Within DFT-HSE06, a Si vacancy near the interface of SiO$_{2}$ on the (0001) and (000-1) faces of 4H-SiC (6.4 Å beneath the SiO$_{2}$-covered (000$\bar{1}$) C face of 4H-SiC, interface 2, site coordinated to 4 C) (remark: one site in one model; this method missed its lab check) is found to have a vertical level above valence band of 4H-SiC (charge -2 to -3) of 3.05 eV, a relaxation energy after the vertical transition (charge -2 to -3) of 0.35 eV, a vertical level above valence band of 4H-SiC (charge -3 to -2) of 2.37 eV, a relaxation energy after the vertical transition (charge -3 to -2) of 0.33 eV and a mass-weighted displacement ΔQ between the charge states (-2/-3) of 0.8 amu^½ Å.
a C dangling bond (backed by three Si) near the interface of Al2O3 on 4H-SiC(0001) (1.1 Å into the 4H-SiC from interface 2, the C face, (000-1), of 4H-SiC against Al2O3) was studied in DFT-HSE06 (remark: one site in one model; this method failed its lab check; includes rebonding), where its vertical level above valence band of 4H-SiC (charge 0 to -1) equals 2.15 eV, its relaxation energy after the vertical transition (charge 0 to -1) equals 0.88 eV, its vertical level above valence band of 4H-SiC (charge -1 to 0) equals 0.18 eV, its relaxation energy after the vertical transition (charge -1 to 0) equals 1.09 eV and its mass-weighted displacement ΔQ between the charge states (0/-1) equals 4.2 amu^½ Å.